Computed values

| crystal | symmetry | case | method | result |
|---|---|---|---|---|
| Pd₃PtSb₄ | P2/m | - | r2SCAN | formation energy -0.43 eV per atom |
| vanadyl arsenate | P4/n | - | HSE06 | calculated least direct gap 3.90 eV; calculated band gap with spin-orbit coupling 3.78 eV |
| beta′-arsenic telluride | - | - | r2SCAN+D4 | barrier to sliding 1.93 meV/Å²; barrier to sliding, at the harder gap if there are two 1.93 meV/Å² |
| Mn2Pd7I | I4/mmm | - | r2SCAN | volume 17.2 Å³ per atom |
| Ca₃NSb (10-12) | P6₃/mmc | - | r2SCAN | surface energy 0.93 J/m² |
| CuAlF6 | R-3 | start: r²SCAN | DFT (r2SCAN) | band gap of the r2SCAN run from which G0W0 starts 2.00 eV |
| CdN₄Sn₂Zn | Pmn2₁ | - | the study of doping limits (r2SCAN, against HSE06's band edges) | p-type doping limit above the valence-band top 1.29 eV; n-type doping limit below the conduction-band bottom -1.54 eV |
| FeNi₂Te | I4/mmm | - | r2SCAN | density 7.43 g/cm³; energy above competing phases 29 meV/atom; cohesive energy 4.19 eV/atom; states at Fermi level 0.40 per eV per atom |
| GeSi7 | R-3m | - | HSE06 | calculated band gap 1.01 eV |
| C₃N₁₀Sc₆ | C2/m | - | r2SCAN | formation energy -1.34 eV per atom |
| Cd₁₈N₁₉Zr₃₆ | Amm2 | - | r2SCAN | shear modulus 81 GPa; Young's modulus 203 GPa |
| B₄MoY | Pbam | - | r2SCAN+rVV10 | formation energy -0.69 eV per atom |